Within r²SCAN, Ga9NAs8 in P31m (biaxial ε∥ = +0.8%, (10-10) plane) is found to have a calculated band gap of 0.00 eV.
Within PBEsol0, WYBaKO6 in F-43m is found to have a calculated band gap of 4.56 eV.
PtRh3 in I4/mmm was studied in LDA, where its calculated band gap equals 0.00 eV.
Within HISS, VW3 in Cmcm is found to have a calculated band gap of 0.00 eV.
Bi4Te3O4 in Amm2 (constrained to the Bi4Se3O4 lattice) was studied in PBEsol, where its calculated band gap equals 0.00 eV.
Ba6Sr2MgCa3 in Imm2 (-0.75% uniaxial strain along [100]) was studied in HSE12, where its calculated band gap equals 0.00 eV.
ordered BeTe0.25S0.75 in Pm was studied in HSE06+D3, where its calculated band gap equals 2.47 eV.
Within PBEsol, ordered Sn0.125Si0.875 in I-42m is found to have a calculated band gap of 0.34 eV.